| Crystal | Space group | Case | Method | Result |
|---|---|---|---|---|
| BiBr | P-1 | Pb atom occupying a Bi lattice site (site 1 of 4), sublattice concentration 1/16 | rVV10 | ΔE_sub -0.06 eV |
| In3Te | R-3m | - | r2SCAN | D(E) averaged from about 0.4 eV below to about 0.4 eV above EF 0.404 states/eV per atom |